Calculated properties

| Compound | Space group | Method | Remark | Energy of formation [eV per atom] | measured |
|---|---|---|---|---|---|
| MoN | P63/mmc | DFT (PBEsol) | - | -0.6 | MoN (phase not stated): formation enthalpy = -70 kJ/mol |
| GeSnSi2O8 | P3 | DFT (PBE) | - | -2.1 | - |
| GaAlNSb | Pmm2 | SCAN | doubtful: it includes the strain energy of another functional's geometry | -0.2 | - |
| Cs2CuAlI6 | P4/mmm | PET-OMAD-S (machine-learned potential) | - | -1.0 | - |